Calculations on Tl3SbSe3 [R3m] with optB86b-vdW yield a density ρ of 7.54 g/cm^3.
With r2SCAN+rVV10, we obtain for Cs2P4Se11 [C2] a density ρ of 4.09 g/cm^3, a ΔE vs. competing phases of 17 meV/atom and a cohesive energy (E_coh) of 3.08 eV per atom.
With r2SCAN+rVV10, we obtain for KBe2(BO3)Cl2 [R32] a density ρ of 2.13 g/cm^3 and a cohesive energy (E_coh) of 5.50 eV per atom.
Calculations on TiMn [Pm-3m] with DFT (PBE) yield a density ρ of 6.37 g/cm^3, a ΔE vs. competing phases of -32 meV/atom, a cohesive energy (E_coh) of 4.83 eV per atom and an electronic density of states at the Fermi level N(E_F) of 1.05 per eV per atom.
Calculations on EuBO3 (europium borate) [P-1] with DFT (r2SCAN) yield a density ρ of 5.91 g/cm^3, a ΔE vs. competing phases of 35 meV/atom and a cohesive energy (E_coh) of 6.37 eV per atom.
With r2SCAN+rVV10, we obtain for Cs2Cr3S4 [Cm] a density ρ of 3.85 g/cm^3 and a cohesive energy (E_coh) of 3.91 eV per atom.
With DFT (r2SCAN), we obtain for V2Co3NiSi2 [Pn-3m] a density ρ of 7.29 g/cm^3, a ΔE vs. competing phases of 66 meV/atom, a cohesive energy (E_coh) of 5.10 eV per atom and an electronic density of states at the Fermi level N(E_F) of 0.72 per eV per atom.
With DFT (r2SCAN), we obtain for Cs3FeS3 [R3m] a density ρ of 3.50 g/cm^3, a ΔE vs. competing phases of 175 meV/atom and a cohesive energy (E_coh) of 3.25 eV per atom.
Calculations on MnF4 [P-421m] with r2SCAN+U yield a density ρ of 3.70 g/cm^3.
With r2SCAN+rVV10, we obtain for Sc3C2Cl [P63/mmc] a density ρ of 3.62 g/cm^3, a ΔE vs. competing phases of -65 meV/atom and a cohesive energy (E_coh) of 6.14 eV per atom.
With DFT (r2SCAN), we obtain for Sr2InOsO6 [P21/c] a density ρ of 7.29 g/cm^3, a ΔE vs. competing phases of -38 meV/atom and a cohesive energy (E_coh) of 5.35 eV per atom.
Calculations on LiGdCl4 [I41/a] with r2SCAN+rVV10 yield a density ρ of 3.75 g/cm^3, a ΔE vs. competing phases of 10 meV/atom and a cohesive energy (E_coh) of 4.35 eV per atom.
Calculations on CsNaTe2 [P63/mmc] with r2SCAN+rVV10 yield a density ρ of 3.91 g/cm^3, a ΔE vs. competing phases of 105 meV/atom and a cohesive energy (E_coh) of 2.61 eV per atom.
Calculations on CuTaO2I2 [Cmcm] with r2SCAN+rVV10 yield a density ρ of 6.97 g/cm^3, a ΔE vs. competing phases of 20 meV/atom and a cohesive energy (E_coh) of 5.14 eV per atom.
With r2SCAN+D4, we obtain for RhTi2Te4 [P-3m1] a density ρ of 7.03 g/cm^3, a ΔE vs. competing phases of 97 meV/atom and an electronic density of states at the Fermi level N(E_F) of 0.68 per eV per atom.
With r2SCAN+rVV10, we obtain for CsKP2S6 [C2] a density ρ of 2.61 g/cm^3, a ΔE vs. competing phases of 10 meV/atom and a cohesive energy (E_coh) of 3.54 eV per atom.